DFT results

Compound & Symmetry & Functional & Result \\
\hline
LuSbO4 & #88 & r2SCAN+D3(BJ) & volume 12.0 Å^3/atom \\
Ca2CrMoO8 & #119 & vdW-DF2 & calculated E_gap 2.48 eV \\